GeBi₄Te₇ (P-3m1, #164), Cd dopant on a Bi site (Cd_Bi) (site 2 of 2), site fraction 1/12
functional: r²SCAN+rVV10
ΔE_sub: 0.34 eV